At the r2SCAN level, CdAl2B28 (space group P1) shows a first-neighbor distance r(B–B) of 1.72 Å, a minimum Al–B interatomic distance of 2.04 Å and a minimum Cd–B interatomic distance of 2.40 Å.
According to r2SCAN shifted to the HSE06 gap, Cs4Pd(PO4)2 (space group P-1) has a refractive index at 589 nm for light polarized at 49° to a of 1.62, an index of refraction at 589 nm for light polarized 38° from the c-axis of 1.63 and a n(589 nm) at 51° from the b axis of 1.76.
According to r2SCAN+U+rVV10, CoBr2·4H2O (space group P2_1/c) has a minimum O–H interatomic distance of 0.97 Å, a minimum Co–O interatomic distance of 2.06 Å and a minimum H–Br interatomic distance of 2.29 Å.
At the r2SCAN level, TiNbPdCu (space group P4mm) shows a shear modulus of elasticity of 58.9 GPa, a Young's modulus of 159 GPa, a ν of 0.35, a crystallographic density Dx of 8.44 g/cm³, a bulk modulus (K) of 175 GPa and an A^U of 1.7.
At the r2SCAN level, Pd2PtAu2 (space group R-3m) shows a calculated band-gap energy (incl. SOC) of 0.00 eV.
At the r2SCAN+rVV10 level, C8H11N9O5 (space group P21/m) shows an effective mass of electrons at an angle of 10° to the crystallographic a axis of 2.1 m_e, an electron m* (∥ b) of 3.7 m_e and an effective mass of electrons at an angle of 10° to the normal of the ab plane of 5.4 m_e.
According to r2SCAN, Sr2NiPdIn4 (space group Amm2) has a width of the photon-energy range with hyperbolic dispersion of 0.00 eV and a mean imaginary dielectric constant ε₂ due to interband transitions at wavelengths of 800 to 2500 nm of 31.
At the r2SCAN+rVV10 level, RaInP (space group Pnma) shows a reflectivity at 450 nm of 41 %, a reflectivity at 550 nm of 41 %, a reflectivity at 633 nm of 39 % and a reflectivity at 650 nm of 39 %.
At the r2SCAN shifted to the HSE06 gap level, CaPu(BO3)2 (space group R-3) shows a static refractive index n(0) of 1.82, an electronic contribution to the dielectric constant of 3.30, an optical constant n at 589 nm of 1.85, a Δn (long-wavelength limit) of 0.068, a refractive-index anisotropy at 589 nm of 0.078 and an Abbe no. of 31.
At the r2SCAN+rVV10 level, La3AgGeSe7 (space group P6_3) shows a mean Bader effective charge QB of Ag of 0.15 e, a mean Bader effective charge QB of La of 1.86 e, a mean Bader effective charge QB of Ge of 1.04 e and a mean Bader effective charge QB of Se of -0.97 e.
According to r2SCAN, MgZnPdF6 (space group P-31c) has a magnetic moment of 0.0 Bohr magnetons per atom.
According to r2SCAN+rVV10, YCBr (space group C2/m) has an Y 4d partial density of states at the Fermi level per eV per Y atom of 0.45, a C 2p partial density of states at the Fermi level per eV per C atom of 0.22 and a Br 4p partial density of states at the Fermi level per eV per Br atom of 0.041.
According to r2SCAN, BaMg2Ir (space group Cmcm) has a shear modulus of elasticity of 22.7 GPa, a Young's modulus of 57.4 GPa, a ν of 0.27, a crystallographic density Dx of 6.02 g/cm³, a bulk modulus (K) of 39.8 GPa and an A^U of 0.43.
According to r2SCAN, RhIr2Si2 (space group P-3m1) has a shear modulus of elasticity of 111 GPa, a Young's modulus of 290 GPa, a ν of 0.31, a crystallographic density Dx of 12.9 g/cm³, a bulk modulus (K) of 248 GPa and an A^U of 0.60.
At the r2SCAN level, YIr4Zn8 (space group I4/mmm) shows a 11 component of the elastic stiffness tensor in Voigt notation of 269 GPa, a 12 component of the elastic stiffness tensor in Voigt notation of 51.7 GPa, a 13 component of the elastic stiffness tensor in Voigt notation of 96.0 GPa, a 33 component of the elastic stiffness tensor in Voigt notation of 292 GPa, a 44 component of the elastic stiffness tensor in Voigt notation of 74.1 GPa and a 66 component of the elastic stiffness tensor in Voigt notation of 23.8 GPa.
At the r2SCAN+U level, HfTiF6 (space group R-3m) shows a 5d orbital population per Hf atom (occupied states) of 1.4, a VBM-referenced center of mass of the occupied Hf 5d partial DOS of -8.28 eV, a 3d orbital population per Ti atom (occupied states) of 2.4, a VBM-referenced center of mass of the occupied Ti 3d partial DOS of -1.19 eV, a 2p orbital population per F atom (occupied states) of 5.6 and a VBM-referenced center of mass of the occupied F 2p partial DOS of -7.36 eV.
According to r2SCAN with spin–orbit coupling, calcium thorium phosphate (CaTh(PO4)2) (space group P-1) has a VB spin splitting of 0.00 meV, a valence-band spin-splitting coefficient α of 0.00 eV Å, a spin splitting of the conduction band of 0.00 meV and a SOC-induced spin-splitting parameter α (conduction band) of 0.00 eV Å.
At the r2SCAN level, TiIrPdGa (space group I-4m2) shows an unscreened Drude plasma energy of 1.75 eV, a minimum unscreened ħω_p over polarizations of 1.49 eV, a lowest-energy plasmon of 13.84 eV, an absorptance averaged over the solar spectrum in the opaque limit of 45 %, a visible light transmittance of a 10 nm film of 18 % and a width of the photon-energy range with hyperbolic dispersion of 0.00 eV.
According to r2SCAN+rVV10, BiClF2 (space group Cmcm) has a 6s orbital population per Bi atom (occupied states) of 1.9, a VBM-referenced center of mass of the occupied Bi 6s partial DOS of -7.89 eV, a 6p orbital population per Bi atom (occupied states) of 1.1, a VBM-referenced center of mass of the occupied Bi 6p partial DOS of -3.83 eV, a 3p orbital population per Cl atom (occupied states) of 5.4 and a VBM-referenced center of mass of the occupied Cl 3p partial DOS of -1.18 eV.
At the r2SCAN level, LiNbIrAl (space group F-43m) shows an energy above the convex hull of 0.0 meV per atom, a cohesive energy per atom of 5.43 eV/atom, a crystallographic density Dx of 9.16 g/cm³ and an E_form (SOC) of -0.748 eV/atom.
At the r2SCAN level, ZrCoRhZn (space group F-43m) shows an enthalpy of formation of -0.5 eV/atom.
At the r2SCAN level, Mg3Au (space group P63/mmc) shows a mean Bader effective charge QB of Mg of 1.46 e and a mean Bader effective charge QB of Au of -4.37 e.
At the r2SCAN level, B2 RuGa shows a reflectance dip wavelength of 610 nm and a reflectivity at the dip of 23 %.
According to r2SCAN shifted to the HSE06 gap with spin–orbit coupling, Bi3OBr7 (space group P3m1) has an ordinary index no at 589 nm (E ⊥ c) of 2.76 and a real part of the refractive index for E ∥ c at 589 nm of 2.59.